Relaxed structures from a DFT study of an Al vacancy near the interface of pseudomorphic Al0.5Ga0.5N on GaN(0001)

They can include metastable forms and reference structures, such as a clean host or a free molecule. Learned potentials proposed many of the starting structures, and made any amorphous part.

A periodic cell (Al39Ga120N160, charge -2, net moment 1 μB), relaxed in r2SCAN:
319
Lattice="12.7344 0 0 0 11.0283 0 0 0 25.6158" pbc="T T T"
N 0.003 1.838 0.724
N 3.182 1.836 0.681
N 6.369 1.839 0.72
N 9.55 1.837 0.674
N 1.59 4.593 0.68
N 4.778 4.595 0.721
N 7.957 4.593 0.671
N 11.144 4.595 0.719
N 6.367 7.35 0.674
N -0.001 7.351 0.679
N 3.185 7.353 0.726
N 9.552 7.352 0.718
N 1.594 10.11 0.725
N 4.774 10.107 0.68
N 7.961 10.109 0.723
N 11.142 10.107 0.678
Ga 1.597 0.921 1.348
Ga 4.772 0.916 1.333
Ga 7.965 0.922 1.342
Ga 11.137 0.916 1.332
Ga 0.004 3.679 1.345
Ga 3.18 3.673 1.333
Ga 6.374 3.679 1.342
Ga 9.545 3.673 1.329
Ga 1.587 6.429 1.335
Ga 4.782 6.435 1.344
Ga 7.954 6.428 1.329
Ga 11.147 6.435 1.342
Ga 3.189 9.193 1.348
Ga 6.363 9.185 1.332
Ga 9.556 9.191 1.343
Ga 12.729 9.187 1.334
N 1.595 0.92 3.301
N 4.775 0.918 3.292
N 7.962 0.92 3.296
N 11.142 0.918 3.29
N 0.004 3.677 3.298
N 3.183 3.675 3.292
N 6.371 3.677 3.296
N 9.55 3.675 3.288
N 1.591 6.432 3.292
N 4.779 6.434 3.298
N 7.958 6.431 3.288
N 11.146 6.434 3.296
N 0 9.189 3.292
N 3.186 9.192 3.301
N 6.366 9.189 3.29
N 9.555 9.191 3.296
Ga 0 1.837 3.933
Ga 3.186 1.838 3.937
Ga 6.369 1.838 3.932
Ga 9.553 1.839 3.934
Ga 1.594 4.595 3.936
Ga 4.777 4.594 3.932
Ga 7.962 4.595 3.933
Ga 11.143 4.594 3.93
Ga 0.002 7.353 3.935
Ga 3.184 7.352 3.933
Ga 6.37 7.352 3.934
Ga 9.551 7.351 3.93
Ga 1.592 10.109 3.936
Ga 4.778 10.11 3.936
Ga 7.96 10.108 3.929
Ga 11.145 10.11 3.935
N 0.003 1.838 5.885
N 3.186 1.839 5.889
N 6.369 1.839 5.885
N 9.554 1.838 5.884
N 1.595 4.596 5.887
N 4.779 4.594 5.885
N 7.962 4.595 5.883
N 11.145 4.594 5.882
N 0.004 7.354 5.885
N 3.185 7.354 5.885
N 6.37 7.353 5.884
N 9.553 7.353 5.881
N 1.594 10.11 5.889
N 4.778 10.11 5.888
N 7.961 10.109 5.88
N 11.146 10.109 5.886
Ga 1.593 0.92 6.534
Ga 4.779 0.92 6.532
Ga 7.962 0.917 6.528
Ga 11.146 0.919 6.53
Ga 0.002 3.676 6.53
Ga 3.187 3.677 6.531
Ga 6.372 3.677 6.532
Ga 9.553 3.677 6.53
Ga 1.594 6.434 6.532
Ga 4.777 6.434 6.527
Ga 7.963 6.433 6.53
Ga 11.145 6.433 6.527
Ga 0.002 9.191 6.532
Ga 3.186 9.191 6.533
Ga 6.371 9.191 6.53
Ga 9.552 9.19 6.529
N 1.595 0.921 8.486
N 4.778 0.92 8.479
N 7.961 0.915 8.474
N 11.149 0.919 8.475
N 0.005 3.675 8.477
N 3.187 3.677 8.479
N 6.374 3.678 8.481
N 9.555 3.676 8.473
N 1.595 6.434 8.479
N 4.775 6.435 8.473
N 7.963 6.434 8.472
N 11.148 6.435 8.47
N 0.004 9.191 8.48
N 3.186 9.192 8.484
N 6.37 9.193 8.474
N 9.553 9.193 8.476
Ga 3.189 1.841 9.13
Ga 6.374 1.837 9.124
Ga 9.554 1.838 9.126
Ga 12.733 1.84 9.134
Ga 1.595 4.596 9.128
Ga 4.78 4.598 9.124
Ga 7.972 4.601 9.138
Ga 11.144 4.597 9.128
Ga 0.001 7.352 9.127
Ga 3.187 7.352 9.13
Ga 6.372 7.353 9.125
Ga 9.554 7.352 9.128
Ga 1.593 10.11 9.131
Ga 4.783 10.111 9.129
Ga 7.962 10.107 9.134
Ga 11.144 10.111 9.129
N -0.001 1.841 11.082
N 3.192 1.845 11.078
N 6.374 1.834 11.069
N 9.553 1.827 11.053
N 1.601 4.598 11.073
N 4.779 4.6 11.068
N 7.977 4.603 11.075
N 11.152 4.602 11.058
N 0.01 7.356 11.072
N 3.183 7.355 11.08
N 6.362 7.356 11.052
N 9.563 7.352 11.058
N 1.593 10.113 11.082
N 4.781 10.116 11.074
N 7.959 10.1 11.081
N 11.15 10.11 11.071
Ga 1.594 0.928 11.719
Ga 4.785 0.924 11.731
Ga 7.973 0.919 11.716
Ga 11.133 0.921 11.739
Ga 3.193 3.685 11.731
Ga 6.402 3.693 11.693
Ga 12.728 3.686 11.728
Ga 1.592 6.433 11.726
Ga 4.79 6.439 11.714
Ga 11.14 6.43 11.717
Ga 3.19 9.196 11.715
Ga 6.37 9.178 11.739
Ga 9.557 9.177 11.729
Ga 12.732 9.189 11.726
Ga 9.559 3.673 11.783
Ga 7.964 6.437 11.784
N 9.727 3.52 13.623
N 6.16 3.554 13.585
N 7.912 6.656 13.624
N 1.632 0.942 13.669
N 4.734 0.902 13.693
N 8.002 0.923 13.665
N 11.15 0.857 13.694
N 0.075 3.702 13.667
N 3.153 3.671 13.693
N 1.568 6.42 13.69
N 4.801 6.47 13.664
N 11.184 6.452 13.661
N 3.21 9.214 13.666
N 6.304 9.218 13.694
N 9.612 9.23 13.669
N 12.72 9.16 13.69
Ga 6.398 1.802 14.311
Al 9.578 1.838 14.265
Al 3.189 1.852 14.272
Ga 12.729 1.853 14.273
Al 1.597 4.602 14.275
Ga 4.77 4.639 14.314
Ga 11.109 4.58 14.27
Ga 9.522 7.326 14.27
Al 12.729 7.341 14.27
Ga 3.186 7.361 14.284
Al 6.385 7.371 14.266
Ga 1.591 10.115 14.282
Al 4.764 10.121 14.277
Ga 7.971 10.091 14.273
Al 11.159 10.095 14.276
N 3.149 1.823 16.172
N 9.525 1.797 16.171
N 0.032 1.856 16.243
N 1.561 4.579 16.174
N 11.181 4.613 16.242
N 6.319 7.347 16.172
N 12.704 7.33 16.171
N 3.21 7.371 16.249
N 9.587 7.372 16.244
N 1.621 10.127 16.246
N 4.732 10.094 16.176
N 7.989 10.122 16.244
N 11.119 10.083 16.177
N 6.393 1.84 16.258
N 4.794 4.617 16.26
N 7.904 4.562 16.446
Al 1.593 0.925 16.8
Ga 4.766 0.914 16.813
Al 7.972 0.92 16.805
Ga 11.133 0.913 16.803
Ga 3.173 3.676 16.814
Al 6.378 3.68 16.821
Ga 9.516 3.681 16.756
Al 12.729 3.682 16.796
Ga 1.582 6.428 16.808
Al 4.787 6.441 16.81
Ga 7.948 6.398 16.757
Al 11.135 6.427 16.794
Al 3.185 9.193 16.806
Ga 6.36 9.183 16.804
Al 9.555 9.181 16.796
Ga 12.726 9.179 16.808
N 1.625 0.936 18.702
N 7.991 0.936 18.708
N 0.038 3.693 18.701
N 6.348 3.665 18.74
N 4.805 6.452 18.711
N 11.177 6.452 18.702
N 3.213 9.206 18.706
N 9.588 9.214 18.701
N 4.731 0.891 18.779
N 11.117 0.892 18.774
N 9.547 3.635 18.783
N 3.138 3.654 18.779
N 1.558 6.412 18.776
N 7.923 6.449 18.784
N 6.328 9.178 18.776
N 12.704 9.167 18.776
Al 7.951 4.589 19.227
Ga 0.003 1.843 19.328
Al 3.175 1.834 19.335
Ga 6.366 1.831 19.342
Al 9.551 1.836 19.329
Al 1.58 4.589 19.333
Ga 4.77 4.595 19.344
Ga 11.142 4.591 19.323
Al 12.724 7.344 19.331
Ga 3.189 7.352 19.335
Al 6.367 7.352 19.331
Ga 9.549 7.354 19.323
Ga 1.596 10.112 19.332
Al 4.767 10.103 19.335
Ga 7.966 10.111 19.328
Al 11.137 10.103 19.33
N 3.145 1.816 21.234
N 9.514 1.807 21.233
N 1.553 4.573 21.233
N 7.919 4.571 21.186
N 6.323 7.333 21.234
N 12.699 7.33 21.231
N 4.735 10.086 21.234
N 11.107 10.085 21.23
N 6.395 1.844 21.312
N 0.031 1.855 21.301
N 4.796 4.615 21.313
N 11.176 4.613 21.302
N 3.21 7.37 21.305
N 9.585 7.37 21.302
N 1.621 10.127 21.303
N 7.989 10.122 21.302
Al 6.376 3.68 21.839
Ga 9.531 3.674 21.831
Ga 7.949 6.415 21.831
Al 1.593 0.921 21.863
Ga 4.764 0.911 21.863
Al 7.963 0.915 21.862
Ga 11.132 0.912 21.857
Al -0.001 3.678 21.861
Ga 3.171 3.67 21.864
Ga 1.58 6.426 21.861
Al 4.776 6.436 21.864
Al 11.144 6.433 21.858
Al 3.185 9.191 21.864
Ga 6.357 9.182 21.859
Al 9.554 9.187 21.859
Ga 12.723 9.182 21.859
N 6.404 3.696 23.749
N 1.627 0.938 23.763
N 4.738 0.897 23.828
N 7.995 0.937 23.762
N 11.109 0.897 23.824
N 0.036 3.695 23.762
N 3.147 3.654 23.828
N 9.514 3.655 23.811
N 1.556 6.412 23.826
N 7.923 6.41 23.811
N 4.809 6.454 23.764
N 11.179 6.453 23.76
N 3.218 9.21 23.764
N 6.332 9.17 23.825
N 9.587 9.21 23.761
N 12.7 9.169 23.825
Ga 0.004 1.839 24.385
Al 3.18 1.835 24.396
Ga 6.372 1.842 24.378
Al 9.548 1.838 24.386
Al 1.588 4.592 24.395
Ga 4.782 4.595 24.379
Al 7.957 4.593 24.383
Ga 11.143 4.595 24.377
Al 6.367 7.348 24.387
Al 12.73 7.349 24.394
Ga 3.187 7.353 24.387
Ga 9.552 7.351 24.376
Ga 1.595 10.111 24.387
Al 4.773 10.106 24.395
Ga 7.964 10.111 24.384
Al 11.139 10.106 24.393

A periodic cell (Al39Ga120N160, charge -2, net moment 1 μB), relaxed in r2SCAN:
319
Lattice="12.7344 0 0 0 11.0283 0 0 0 25.6158" pbc="T T T"
N 0 1.839 0.722
N 3.18 1.837 0.676
N 6.367 1.839 0.719
N 9.547 1.837 0.673
N 1.589 4.594 0.676
N 4.776 4.596 0.719
N 7.956 4.594 0.672
N 11.142 4.596 0.719
N 3.184 7.353 0.722
N 6.364 7.351 0.673
N 9.551 7.353 0.719
N 12.731 7.351 0.676
N 1.592 10.11 0.723
N 4.772 10.108 0.676
N 7.959 10.11 0.72
N 11.139 10.108 0.675
Ga 1.596 0.922 1.348
Ga 4.769 0.916 1.335
Ga 7.963 0.922 1.346
Ga 11.135 0.916 1.335
Ga 0.003 3.679 1.347
Ga 3.177 3.673 1.335
Ga 6.371 3.679 1.345
Ga 9.543 3.673 1.333
Ga 1.585 6.43 1.335
Ga 4.78 6.436 1.346
Ga 7.952 6.429 1.333
Ga 11.145 6.436 1.346
Ga 3.188 9.193 1.348
Ga 6.361 9.186 1.334
Ga 9.554 9.193 1.346
Ga 12.727 9.187 1.335
N 1.593 0.92 3.3
N 4.773 0.918 3.291
N 7.96 0.92 3.297
N 11.139 0.918 3.291
N 0.001 3.677 3.298
N 3.181 3.675 3.291
N 6.368 3.677 3.296
N 9.547 3.675 3.289
N 1.589 6.432 3.291
N 4.776 6.434 3.298
N 7.956 6.432 3.288
N 11.143 6.434 3.297
N 3.184 9.192 3.3
N 6.364 9.189 3.29
N 9.551 9.191 3.297
N 12.731 9.19 3.292
Ga 3.184 1.839 3.94
Ga 6.366 1.838 3.937
Ga 9.55 1.839 3.939
Ga 12.732 1.838 3.936
Ga 1.592 4.595 3.94
Ga 4.775 4.594 3.936
Ga 7.959 4.596 3.938
Ga 11.14 4.594 3.936
Ga 0 7.353 3.939
Ga 3.182 7.352 3.936
Ga 6.368 7.352 3.939
Ga 9.548 7.351 3.935
Ga 1.59 10.109 3.937
Ga 4.776 10.11 3.94
Ga 7.957 10.109 3.935
Ga 11.142 10.11 3.939
N -0.001 1.838 5.887
N 3.183 1.839 5.889
N 6.366 1.839 5.886
N 9.55 1.839 5.887
N 1.592 4.595 5.889
N 4.776 4.594 5.886
N 7.959 4.595 5.885
N 11.141 4.594 5.885
N 0 7.353 5.887
N 3.183 7.353 5.886
N 6.368 7.352 5.887
N 9.549 7.352 5.884
N 1.591 10.11 5.889
N 4.775 10.11 5.889
N 7.958 10.109 5.884
N 11.142 10.11 5.888
Ga 1.591 0.921 6.538
Ga 4.777 0.921 6.538
Ga 7.957 0.918 6.537
Ga 11.141 0.92 6.536
Ga 3.185 3.677 6.537
Ga 6.369 3.677 6.541
Ga 9.548 3.677 6.539
Ga 12.732 3.676 6.536
Ga 1.592 6.434 6.535
Ga 4.775 6.432 6.535
Ga 7.959 6.431 6.539
Ga 11.14 6.433 6.534
Ga -0.001 9.191 6.536
Ga 3.183 9.191 6.536
Ga 6.368 9.19 6.536
Ga 9.548 9.19 6.536
N 1.591 0.921 8.487
N 4.775 0.921 8.482
N 7.957 0.917 8.48
N 11.143 0.92 8.479
N 0 3.676 8.481
N 3.185 3.677 8.481
N 6.37 3.678 8.483
N 9.548 3.677 8.479
N 1.592 6.434 8.481
N 4.774 6.433 8.478
N 7.959 6.431 8.479
N 11.142 6.434 8.476
N 0 9.191 8.482
N 3.183 9.191 8.485
N 6.367 9.191 8.479
N 9.549 9.191 8.481
Ga 3.187 1.842 9.135
Ga 6.369 1.842 9.143
Ga 9.548 1.841 9.137
Ga 12.729 1.84 9.137
Ga 1.593 4.595 9.132
Ga 4.78 4.595 9.141
Ga 11.137 4.595 9.138
Ga 9.547 7.349 9.138
Ga 3.185 7.35 9.133
Ga 6.37 7.35 9.136
Ga 12.732 7.351 9.129
Ga 1.59 10.11 9.133
Ga 4.779 10.112 9.133
Ga 7.957 10.108 9.139
Ga 11.139 10.111 9.132
Ga 7.962 4.597 9.16
N 3.187 1.844 11.08
N 6.369 1.835 11.078
N 9.549 1.832 11.066
N 12.729 1.84 11.085
N 1.595 4.597 11.073
N 4.776 4.598 11.076
N 7.965 4.598 11.09
N 11.143 4.6 11.069
N 9.556 7.35 11.069
N 0.005 7.356 11.074
N 3.179 7.354 11.081
N 6.362 7.352 11.064
N 1.589 10.113 11.083
N 4.776 10.113 11.075
N 7.955 10.1 11.085
N 11.146 10.111 11.073
Ga 1.592 0.928 11.719
Ga 4.783 0.925 11.74
Ga 7.962 0.921 11.722
Ga 11.128 0.923 11.739
Ga 3.193 3.684 11.74
Ga 12.725 3.686 11.727
Ga 1.589 6.431 11.725
Ga 4.785 6.432 11.718
Ga 11.136 6.43 11.717
Ga 3.187 9.194 11.715
Ga 6.364 9.176 11.739
Ga 9.552 9.178 11.728
Ga 12.729 9.19 11.725
Ga 6.391 3.688 11.791
Ga 9.539 3.68 11.804
Ga 7.958 6.421 11.803
N 1.621 0.939 13.669
N 4.712 0.877 13.694
N 7.993 0.922 13.67
N 11.143 0.861 13.696
N 9.725 3.531 13.653
N 6.225 3.591 13.65
N 0.067 3.704 13.668
N 3.122 3.667 13.695
N 1.561 6.419 13.69
N 4.795 6.462 13.669
N 11.186 6.458 13.665
N 7.923 6.658 13.652
N 3.2 9.203 13.667
N 6.299 9.21 13.696
N 9.61 9.239 13.67
N 12.716 9.162 13.69
Ga 6.371 1.848 14.271
Al 9.566 1.837 14.256
Al 3.185 1.851 14.26
Ga 12.725 1.855 14.266
Al 1.594 4.599 14.268
Ga 4.795 4.592 14.273
Ga 11.122 4.584 14.26
Ga 3.185 7.349 14.276
Ga 9.532 7.343 14.26
Al 12.732 7.345 14.265
Al 6.377 7.364 14.257
Ga 1.59 10.114 14.275
Al 4.755 10.116 14.27
Ga 7.96 10.097 14.264
Al 11.158 10.101 14.27
N 3.144 1.821 16.168
N 9.521 1.795 16.171
N 0.029 1.858 16.242
N 1.555 4.582 16.174
N 11.185 4.617 16.245
N 6.315 7.345 16.172
N 12.703 7.333 16.17
N 3.206 7.371 16.247
N 9.592 7.378 16.245
N 1.618 10.127 16.245
N 4.727 10.087 16.175
N 7.986 10.119 16.242
N 11.118 10.085 16.175
N 6.386 1.831 16.251
N 4.783 4.617 16.252
N 7.919 4.571 16.422
Ga 9.567 3.655 16.748
Ga 7.95 6.458 16.747
Al 1.591 0.924 16.793
Ga 4.759 0.909 16.797
Al 7.96 0.915 16.79
Ga 11.137 0.91 16.796
Al 0.002 3.682 16.793
Ga 3.167 3.675 16.798
Al 6.33 3.653 16.768
Ga 1.581 6.429 16.803
Al 4.776 6.435 16.796
Al 11.142 6.433 16.791
Al 3.181 9.19 16.8
Ga 6.353 9.189 16.794
Al 9.556 9.191 16.791
Ga 12.727 9.181 16.803
N 1.623 0.937 18.698
N 7.991 0.935 18.698
N 0.035 3.694 18.699
N 6.381 3.685 18.696
N 4.804 6.454 18.701
N 11.177 6.454 18.699
N 3.212 9.208 18.703
N 9.585 9.213 18.698
N 4.734 0.896 18.771
N 11.113 0.896 18.77
N 9.526 3.649 18.759
N 3.143 3.655 18.772
N 1.556 6.414 18.773
N 7.923 6.426 18.759
N 6.329 9.175 18.77
N 12.702 9.169 18.773
Ga 0.004 1.842 19.324
Al 3.175 1.835 19.327
Ga 6.37 1.837 19.319
Al 9.545 1.834 19.317
Al 1.583 4.591 19.328
Ga 4.776 4.598 19.322
Al 7.952 4.591 19.285
Ga 11.144 4.596 19.316
Al 12.726 7.347 19.329
Ga 3.187 7.354 19.328
Al 6.361 7.351 19.318
Ga 9.553 7.355 19.315
Ga 1.595 10.113 19.328
Al 4.767 10.106 19.327
Ga 7.963 10.112 19.322
Al 11.136 10.105 19.326
N 3.144 1.816 21.227
N 9.513 1.815 21.221
N 1.553 4.574 21.228
N 7.92 4.573 21.203
N 6.328 7.331 21.222
N 12.697 7.331 21.228
N 4.736 10.087 21.227
N 11.105 10.087 21.226
N 0.029 1.855 21.297
N 6.395 1.853 21.294
N 4.802 4.613 21.295
N 11.172 4.612 21.293
N 3.211 7.37 21.299
N 9.58 7.369 21.292
N 1.62 10.127 21.299
N 7.988 10.125 21.295
Al 6.371 3.679 21.847
Ga 9.536 3.672 21.843
Ga 7.948 6.423 21.843
Al 1.593 0.921 21.86
Ga 4.764 0.913 21.855
Al 7.961 0.92 21.854
Ga 11.13 0.914 21.853
Al -0.001 3.678 21.857
Ga 3.172 3.671 21.855
Ga 1.58 6.427 21.857
Al 4.777 6.435 21.856
Al 11.142 6.434 21.854
Al 3.185 9.192 21.86
Ga 6.356 9.183 21.853
Al 9.552 9.19 21.855
Ga 12.723 9.184 21.857
N 6.402 3.697 23.75
N 1.626 0.939 23.759
N 4.739 0.899 23.82
N 7.993 0.939 23.754
N 11.106 0.898 23.819
N 0.034 3.696 23.757
N 3.147 3.655 23.82
N 9.513 3.656 23.813
N 1.555 6.413 23.822
N 7.922 6.411 23.813
N 4.809 6.454 23.756
N 11.177 6.453 23.755
N 3.217 9.211 23.759
N 6.33 9.17 23.819
N 9.585 9.21 23.755
N 12.698 9.17 23.821
Ga 0.002 1.841 24.384
Al 3.179 1.836 24.393
Ga 6.371 1.841 24.38
Al 9.546 1.837 24.389
Al 1.587 4.593 24.393
Ga 4.78 4.597 24.381
Al 7.954 4.593 24.387
Ga 11.143 4.597 24.381
Al 6.364 7.349 24.389
Al 12.729 7.35 24.393
Ga 3.187 7.354 24.385
Ga 9.552 7.353 24.38
Ga 1.594 10.112 24.386
Al 4.771 10.107 24.392
Ga 7.962 10.112 24.382
Al 11.137 10.107 24.392

A periodic cell (Al39Ga120N160, charge -1), relaxed in r2SCAN:
319
Lattice="12.7344 0 0 0 11.0283 0 0 0 25.6158" pbc="T T T"
N 0.003 1.838 0.725
N 3.183 1.836 0.679
N 6.37 1.839 0.722
N 9.55 1.837 0.676
N 1.591 4.593 0.679
N 4.778 4.595 0.722
N 7.958 4.593 0.675
N 11.145 4.595 0.722
N -0.001 7.35 0.679
N 3.186 7.353 0.725
N 6.367 7.35 0.676
N 9.553 7.352 0.721
N 1.594 10.11 0.725
N 4.774 10.107 0.679
N 7.962 10.109 0.723
N 11.142 10.107 0.678
Ga 1.598 0.921 1.348
Ga 4.772 0.915 1.334
Ga 7.965 0.922 1.345
Ga 11.137 0.915 1.334
Ga 0.005 3.679 1.347
Ga 3.18 3.672 1.335
Ga 6.374 3.679 1.345
Ga 9.546 3.672 1.333
Ga 1.587 6.429 1.335
Ga 4.782 6.435 1.346
Ga 7.954 6.429 1.333
Ga 11.148 6.435 1.345
Ga 3.19 9.193 1.348
Ga 6.363 9.186 1.334
Ga 9.557 9.192 1.346
Ga 12.73 9.187 1.335
N 1.595 0.92 3.301
N 4.775 0.918 3.293
N 7.962 0.92 3.299
N 11.142 0.918 3.292
N 0.003 3.677 3.3
N 3.183 3.675 3.293
N 6.37 3.677 3.298
N 9.55 3.675 3.291
N 1.591 6.432 3.292
N 4.778 6.434 3.299
N 7.958 6.432 3.29
N 11.145 6.434 3.299
N -0.001 9.19 3.293
N 3.186 9.192 3.301
N 6.366 9.189 3.292
N 9.554 9.191 3.299
Ga 0 1.838 3.932
Ga 3.186 1.839 3.936
Ga 6.368 1.838 3.931
Ga 9.553 1.839 3.935
Ga 1.594 4.596 3.935
Ga 4.776 4.594 3.931
Ga 7.961 4.595 3.934
Ga 11.142 4.594 3.931
Ga 0.002 7.353 3.934
Ga 3.184 7.352 3.931
Ga 6.37 7.353 3.934
Ga 9.55 7.352 3.93
Ga 1.592 10.109 3.933
Ga 4.778 10.11 3.935
Ga 7.959 10.109 3.93
Ga 11.144 10.11 3.935
N 0.001 1.838 5.886
N 3.185 1.839 5.889
N 6.368 1.839 5.886
N 9.553 1.839 5.887
N 1.594 4.596 5.888
N 4.777 4.595 5.885
N 7.961 4.596 5.885
N 11.144 4.595 5.885
N 0.002 7.354 5.887
N 3.184 7.354 5.885
N 6.369 7.353 5.887
N 9.551 7.353 5.885
N 1.593 10.11 5.888
N 4.777 10.11 5.888
N 7.96 10.11 5.883
N 11.144 10.11 5.888
Ga 1.593 0.92 6.53
Ga 4.777 0.92 6.528
Ga 7.96 0.918 6.526
Ga 11.144 0.92 6.528
Ga 0.001 3.676 6.527
Ga 3.186 3.677 6.527
Ga 6.37 3.677 6.528
Ga 9.551 3.677 6.528
Ga 1.593 6.434 6.527
Ga 4.776 6.434 6.524
Ga 7.961 6.433 6.527
Ga 11.144 6.434 6.524
Ga 0.001 9.191 6.528
Ga 3.185 9.191 6.528
Ga 6.369 9.192 6.526
Ga 9.551 9.191 6.526
N 1.593 0.921 8.484
N 4.776 0.921 8.479
N 7.96 0.917 8.477
N 11.145 0.92 8.478
N 0.002 3.676 8.479
N 3.185 3.677 8.477
N 6.37 3.678 8.481
N 9.551 3.677 8.477
N 1.593 6.435 8.478
N 4.774 6.435 8.473
N 7.96 6.433 8.476
N 11.146 6.435 8.473
N 0.001 9.192 8.479
N 3.184 9.192 8.482
N 6.368 9.193 8.476
N 9.551 9.192 8.478
Ga 3.188 1.842 9.123
Ga 6.37 1.839 9.123
Ga 9.551 1.839 9.12
Ga 12.732 1.84 9.126
Ga 1.594 4.597 9.12
Ga 4.777 4.598 9.12
Ga 7.963 4.597 9.13
Ga 11.142 4.597 9.12
Ga 0.001 7.353 9.119
Ga 3.185 7.352 9.122
Ga 6.368 7.354 9.116
Ga 9.552 7.352 9.118
Ga 1.591 10.111 9.123
Ga 4.779 10.112 9.122
Ga 7.959 10.109 9.126
Ga 11.143 10.111 9.121
N 3.188 1.844 11.074
N 6.37 1.834 11.069
N 9.55 1.835 11.06
N 12.731 1.84 11.08
N 1.596 4.599 11.069
N 4.772 4.602 11.065
N 7.966 4.6 11.08
N 11.146 4.6 11.063
N 0.006 7.356 11.07
N 3.18 7.355 11.076
N 6.361 7.356 11.054
N 9.559 7.352 11.06
N 1.59 10.113 11.078
N 4.777 10.114 11.07
N 7.957 10.103 11.079
N 11.146 10.111 11.069
Ga 1.594 0.926 11.711
Ga 4.78 0.924 11.727
Ga 7.963 0.921 11.711
Ga 11.134 0.921 11.725
Ga 3.189 3.683 11.724
Ga 6.379 3.686 11.731
Ga 12.732 3.683 11.712
Ga 1.591 6.433 11.718
Ga 4.781 6.436 11.707
Ga 7.958 6.434 11.746
Ga 11.142 6.433 11.707
Ga 3.187 9.195 11.708
Ga 6.364 9.183 11.725
Ga 9.553 9.183 11.714
Ga 12.732 9.191 11.718
Ga 9.548 3.68 11.752
N 9.755 3.525 13.623
N 6.191 3.584 13.605
N 7.923 6.677 13.609
N 1.625 0.938 13.663
N 4.724 0.886 13.687
N 7.992 0.928 13.663
N 11.133 0.872 13.687
N 0.065 3.697 13.66
N 3.13 3.664 13.685
N 1.562 6.42 13.685
N 4.796 6.462 13.66
N 11.185 6.455 13.659
N 3.207 9.208 13.661
N 6.31 9.202 13.687
N 9.601 9.229 13.662
N 12.714 9.166 13.685
Al 3.185 1.846 14.264
Ga 6.376 1.835 14.286
Al 9.56 1.817 14.275
Ga 12.733 1.844 14.272
Al 1.595 4.606 14.273
Ga 4.779 4.613 14.29
Ga 11.144 4.6 14.282
Al 0.002 7.35 14.266
Ga 9.55 7.343 14.275
Ga 3.183 7.356 14.278
Al 6.357 7.368 14.268
Ga 1.593 10.113 14.277
Al 4.761 10.114 14.271
Ga 7.959 10.099 14.271
Al 11.157 10.098 14.272
N 3.148 1.82 16.164
N 6.392 1.839 16.246
N 9.523 1.8 16.171
N 0.031 1.855 16.238
N 1.56 4.579 16.169
N 4.793 4.614 16.248
N 11.186 4.614 16.243
N 6.324 7.338 16.167
N 12.704 7.331 16.165
N 3.211 7.369 16.242
N 9.59 7.372 16.239
N 1.621 10.126 16.24
N 4.734 10.087 16.169
N 7.989 10.12 16.238
N 11.117 10.084 16.169
N 7.928 4.562 16.412
Al 1.595 0.922 16.799
Ga 4.764 0.91 16.805
Al 7.963 0.917 16.801
Ga 11.138 0.909 16.805
Al 0.005 3.678 16.8
Ga 3.174 3.672 16.807
Al 6.361 3.667 16.792
Ga 9.547 3.666 16.776
Ga 1.584 6.428 16.808
Al 4.781 6.434 16.804
Ga 7.953 6.421 16.767
Al 11.145 6.432 16.8
Al 3.185 9.19 16.803
Ga 6.358 9.184 16.802
Al 9.556 9.188 16.797
Ga 12.729 9.181 16.807
N 1.626 0.936 18.697
N 7.993 0.935 18.701
N 0.039 3.693 18.699
N 6.375 3.678 18.713
N 4.807 6.452 18.702
N 11.18 6.451 18.699
N 3.215 9.207 18.7
N 9.588 9.211 18.697
N 4.736 0.894 18.77
N 11.116 0.893 18.77
N 9.539 3.643 18.777
N 3.145 3.654 18.771
N 1.559 6.412 18.771
N 7.926 6.431 18.771
N 6.331 9.174 18.768
N 12.704 9.167 18.77
Ga 0.007 1.84 19.332
Al 3.177 1.833 19.333
Ga 6.37 1.833 19.334
Al 9.55 1.83 19.33
Al 1.586 4.59 19.334
Ga 4.776 4.596 19.335
Al 7.954 4.588 19.278
Ga 11.151 4.595 19.33
Al 12.729 7.346 19.334
Ga 3.19 7.354 19.335
Al 6.363 7.35 19.328
Ga 9.556 7.354 19.327
Ga 1.598 10.112 19.333
Al 4.769 10.104 19.333
Ga 7.966 10.11 19.33
Al 11.139 10.102 19.332
N 3.147 1.815 21.228
N 9.516 1.811 21.228
N 1.556 4.573 21.229
N 7.923 4.571 21.201
N 6.329 7.331 21.227
N 12.7 7.33 21.229
N 4.738 10.086 21.228
N 11.108 10.085 21.228
N 6.398 1.849 21.3
N 0.032 1.854 21.298
N 4.803 4.612 21.301
N 11.176 4.612 21.299
N 3.213 7.369 21.3
N 9.584 7.368 21.297
N 1.623 10.126 21.299
N 7.99 10.123 21.297
Ga 9.537 3.671 21.847
Ga 7.95 6.419 21.847
Al 1.596 0.92 21.864
Ga 4.766 0.911 21.862
Al 7.963 0.917 21.862
Ga 11.134 0.911 21.861
Al 0.003 3.677 21.864
Ga 3.174 3.669 21.863
Al 6.375 3.678 21.85
Ga 1.583 6.426 21.863
Al 4.779 6.434 21.863
Al 11.146 6.433 21.862
Al 3.187 9.191 21.865
Ga 6.359 9.182 21.86
Al 9.555 9.189 21.862
Ga 12.726 9.183 21.862
N 1.628 0.938 23.761
N 4.741 0.897 23.824
N 7.996 0.938 23.759
N 11.109 0.897 23.823
N 0.037 3.695 23.761
N 3.149 3.654 23.824
N 6.405 3.696 23.752
N 9.516 3.655 23.815
N 1.558 6.412 23.824
N 7.925 6.41 23.815
N 4.811 6.453 23.76
N 11.179 6.453 23.759
N 3.22 9.21 23.761
N 6.333 9.169 23.822
N 9.587 9.21 23.759
N 12.7 9.169 23.824
Ga 0.005 1.839 24.388
Al 3.181 1.835 24.397
Ga 6.373 1.841 24.384
Al 9.548 1.836 24.392
Al 1.589 4.592 24.396
Ga 4.783 4.596 24.384
Al 7.957 4.592 24.39
Ga 11.146 4.596 24.384
Al 6.366 7.348 24.392
Al 12.732 7.349 24.396
Ga 3.189 7.353 24.388
Ga 9.555 7.352 24.383
Ga 1.597 10.111 24.389
Al 4.773 10.106 24.396
Ga 7.964 10.11 24.387
Al 11.14 10.106 24.395
